First-principles data

Calculations on a (001)-oriented surface of AgMgBa (space group No. 62) (9.0 Å film) with HSE06 yield a calculated band gap of 0.00 eV.
With r2SCAN, we obtain for KHgSe (space group C2/m) a calculated band gap of 0.92 eV.